Within DD-PBE0 on HSE06 geometries, osmium at the hafnium position in monoclinic HfO2 (P21/c) (charge +2, spin 1, about C1 symmetry, nucleus: O with 1 Os at 2.01 Å and 3 Hf at 2.19 to 2.32 Å, 2.01 Å from the atom with the most spin) is found to have an isotropic ¹⁷O hyperfine coupling a of -3.25 MHz, an axial ¹⁷O hyperfine coupling b (A∥ = a + 2b) of -4.13 MHz, a quadrupole coupling eQVzz/h of ¹⁷O of -5.85 MHz and a net spin on the atom (in its Voronoi cell) of 0.067 electrons.

Within PBEsol on HSE06 geometries, the nitrogen-aluminum pair (N_O–Al_Ge) in quartz-type GeO2 (charge 0, spin 1, about C1 symmetry, nucleus: O with 2 Ge at 1.74 Å, 3.05 Å from the atom with the most spin) is found to have an isotropic ¹⁷O hyperfine coupling a of -3.50 MHz, an axial ¹⁷O hyperfine coupling b (A∥ = a + 2b) of -1.37 MHz, a quadrupole coupling eQVzz/h of ¹⁷O of -7.30 MHz and a net spin on the atom (in its Voronoi cell) of 0.016 electrons.

Within PBEsol on HSE06 geometries, the oxygen-zirconium pair (O_i–Zr_La) in hexagonal La2O3 (charge +2, spin 1/2, about C1 symmetry, nucleus: O with 1 O at 1.33 Å, 1 Zr at 2.33 Å and 3 La at 2.57 to 2.97 Å, part of the defect and with the most spin) is found to have an isotropic ¹⁷O hyperfine coupling a of -22.1 MHz, an axial ¹⁷O hyperfine coupling b (A∥ = a + 2b) of -68.2 MHz and a net spin on the atom (in its Voronoi cell) of 0.381 electrons.

Within DFT-HSE06, the oxygen-hafnium pair (O_i–Hf_Al) in α-Al2O3 (charge 0, spin 1/2, about C1 symmetry, nucleus: O with 3 Al at 1.79 to 1.99 Å and 1 Hf at 2.00 Å, 3.77 Å from the atom with the most spin) (remark: this charge is never the stable one) is found to have an isotropic ¹⁷O hyperfine coupling a of -9.96 MHz, an axial ¹⁷O hyperfine coupling b (A∥ = a + 2b) of -6.24 MHz, a quadrupole coupling eQVzz/h of ¹⁷O of 2.58 MHz, a field-gradient asymmetry η of 0.16, a net spin on the atom (in its Voronoi cell) of 0.032 electrons and a net s spin on the atom (in its PAW sphere) of 0.001 electrons.

Within DD-PBE0 on HSE06 geometries, N on O's site next to N on O's site in InGaZnO4 (P2/m) (Ga and Zn ordered in rows, charge +1, spin 1/2, on the O site with 2 Ga and 2 Zn at a mean 1.99 Å and the O site with 2 Ga and 2 Zn at a mean 1.99 Å, about C2h symmetry, nucleus: O with 2 Ga at 1.88 to 2.16 Å and 2 Zn at 1.97 to 1.99 Å, 3.32 Å from the atom with the most spin, mean of 4 alike) is found to have an isotropic ¹⁷O hyperfine coupling a of -2.82 MHz, an axial ¹⁷O hyperfine coupling b (A∥ = a + 2b) of -1.52 MHz and a net spin on the atom (in its Voronoi cell) of 0.008 electrons.

Within DD-PBE0 on HSE06 geometries, the scandium-gallium pair (Sc_Zr–Ga_Zr) in baddeleyite (ZrO2) (charge -1, spin 1/2, about C1 symmetry, nucleus: O with 3 Zr at 2.05 to 2.20 Å, 2.73 Å from the atom with the most spin) (remark: this charge is never the stable one) is found to have an isotropic ¹⁷O hyperfine coupling a of -9.55 MHz, an axial ¹⁷O hyperfine coupling b (A∥ = a + 2b) of -8.19 MHz and a net spin on the atom (in its Voronoi cell) of 0.046 electrons.

Osmium at the silicon position in alpha-quartz SiO2 (charge +2, spin 1, about C2 symmetry, nucleus: O with 1 Si at 1.74 Å and 1 Os at 1.78 Å, 1.78 Å from the atom with the most spin, mean of 2 alike) was studied in DD-PBE0 on HSE06 geometries (remark: the ground state is unsure), where its isotropic ¹⁷O hyperfine coupling a equals -15.7 MHz, its axial ¹⁷O hyperfine coupling b (A∥ = a + 2b) equals 11.7 MHz, its quadrupole coupling eQVzz/h of ¹⁷O equals -6.92 MHz and its net spin on the atom (in its Voronoi cell) equals 0.223 electrons.

Silicon at the yttrium position in cubic Y2O3 (Ia-3) (charge +2, spin 1/2, on the Y site with 6 O at a mean 2.28 Å, about C1 symmetry, nucleus: O with 1 Si at 1.68 Å and 3 Y at 2.53 to 2.79 Å, 2.92 Å from the atom with the most spin) was studied in DFT-HSE06, where its isotropic ¹⁷O hyperfine coupling a equals -2.74 MHz, its axial ¹⁷O hyperfine coupling b (A∥ = a + 2b) equals -5.02 MHz, its quadrupole coupling eQVzz/h of ¹⁷O equals -4.03 MHz, its field-gradient asymmetry η equals 0.51, its net spin on the atom (in its Voronoi cell) equals 0.026 electrons and its net s spin on the atom (in its PAW sphere) equals 0.001 electrons.

The nitrogen-aluminum pair (N_O–Al_Zr) in ordered Hf0.5Zr0.5O2 (Pc) (polar orthorhombic phase, Hf and Zr in alternate (001) planes, charge -1, spin 1/2, on the O site with 1 Hf and 2 Zr at a mean 2.11 Å, about C1 symmetry, nucleus: O with 2 Hf at 2.12 to 2.27 Å and 2 Zr at 2.14 to 2.28 Å, 2.91 Å from the atom with the most spin) was studied in DFT-HSE06, where its isotropic ¹⁷O hyperfine coupling a equals -6.67 MHz, its axial ¹⁷O hyperfine coupling b (A∥ = a + 2b) equals -3.00 MHz, its quadrupole coupling eQVzz/h of ¹⁷O equals -0.97 MHz, its field-gradient asymmetry η equals 0.57, its net spin on the atom (in its Voronoi cell) equals 0.019 electrons and its net s spin on the atom (in its PAW sphere) equals 0.001 electrons.

F on O's site next to N on O's site in HfSiO4 (I41/amd) (charge -1, spin 1/2, about Cs symmetry, nucleus: O with 1 Si at 1.65 Å and 2 Hf at 2.08 to 2.25 Å, 1.65 Å from the atom with the most spin, mean of 2 alike) was studied in DD-PBE0 on HSE06 geometries (remark: this charge is never the stable one), where its isotropic ¹⁷O hyperfine coupling a equals -33.8 MHz, its axial ¹⁷O hyperfine coupling b (A∥ = a + 2b) equals -7.07 MHz and its net spin on the atom (in its Voronoi cell) equals 0.046 electrons.

Within r²SCAN on HSE06 geometries, the calcium-aluminum pair (Ca_Ga–Al_Ga) in beta-Ga2O3 (charge +1, spin 1, on the Ga site with 6 O at a mean 2.00 Å and the Ga site with 6 O at a mean 2.00 Å, about C1 symmetry, nucleus: O with 1 Ga at 1.92 Å, 1 Al at 1.96 Å and 1 Ca at 2.31 Å, 3.71 Å from the atom with the most spin) (remark: in a test radical the isotropic part was over 25% off the all-electron value) is found to have an isotropic ¹⁷O hyperfine coupling a of -43.4 MHz and an axial ¹⁷O hyperfine coupling b (A∥ = a + 2b) of -52.8 MHz.

The hydrogen-nitrogen pair (H_i–N_O) in MgO (charge +1, spin 1/2, about Cs symmetry, nucleus: O with 6 Mg at 2.10 to 2.16 Å and 1 H at 2.15 Å, 2.91 Å from the atom with the most spin, mean of 2 alike) was studied in PBEsol on HSE06 geometries, where its isotropic ¹⁷O hyperfine coupling a equals -1.64 MHz, its axial ¹⁷O hyperfine coupling b (A∥ = a + 2b) equals -5.48 MHz, its quadrupole coupling eQVzz/h of ¹⁷O equals 0.80 MHz and its net spin on the atom (in its Voronoi cell) equals 0.034 electrons.

Within r²SCAN on HSE06 geometries, bismuth at the indium position in bixbyite In2O3 (Ia-3) (charge +1, spin 1/2, on the In site with 6 O at a mean 2.19 Å, about C2 symmetry, nucleus: O with 3 In at 2.16 to 2.25 Å and 1 Bi at 2.25 Å, 2.25 Å from the atom with the most spin, mean of 2 alike) (remark: in a test radical the isotropic part was over 25% off the all-electron value) is found to have an isotropic ¹⁷O hyperfine coupling a of -42.3 MHz and an axial ¹⁷O hyperfine coupling b (A∥ = a + 2b) of -18.3 MHz.

The yttrium-aluminum pair (Y_Ti–Al_Ti) in anatase (TiO2) (charge -1, spin 1/2, about Cs symmetry, nucleus: O with 1 Al at 2.03 Å, 1 Ti at 2.16 Å and 1 Y at 2.34 Å, with the most spin) was studied in r²SCAN on HSE06 geometries (remark: this charge is never the stable one; in a test radical the isotropic part was over 25% off the all-electron value), where its isotropic ¹⁷O hyperfine coupling a equals -100 MHz and its axial ¹⁷O hyperfine coupling b (A∥ = a + 2b) equals -125 MHz.

The silicon-silver pair (Si_Zn–Ag_Zn) in ZnO (charge +2, spin 1/2, about C1 symmetry, nucleus: O with 3 Zn at 1.95 to 2.00 Å and 1 Ag at 2.13 Å, 2.13 Å from the atom with the most spin) was studied in PBEsol on HSE06 geometries, where its isotropic ¹⁷O hyperfine coupling a equals -30.5 MHz, its axial ¹⁷O hyperfine coupling b (A∥ = a + 2b) equals -30.2 MHz, its quadrupole coupling eQVzz/h of ¹⁷O equals -2.98 MHz and its net spin on the atom (in its Voronoi cell) equals 0.190 electrons.

Within PBEsol on HSE06 geometries, tungsten at the titanium position in tetragonal SrTiO3 (I4/mcm) (charge +1, spin 1/2, about C1 symmetry, nucleus: O with 1 Ti at 1.95 Å, 1 W at 1.97 Å and 2 Sr at 2.74 to 2.76 Å, 1.97 Å from the atom with the most spin) (remark: some of the distortion may be the host's own) is found to have an isotropic ¹⁷O hyperfine coupling a of 2.77 MHz, an axial ¹⁷O hyperfine coupling b (A∥ = a + 2b) of -0.65 MHz, a quadrupole coupling eQVzz/h of ¹⁷O of -1.17 MHz and a net spin on the atom (in its Voronoi cell) of 0.015 electrons.